Calculations on a neutral vacant Al site (Va_Al) (4-fold site) in tetragonal Al₃GaLa in No. 107 (45-atom supercell, elemental reference states) with PET-OMat-S (machine-learned potential) yield a formation energy of 0.73 eV.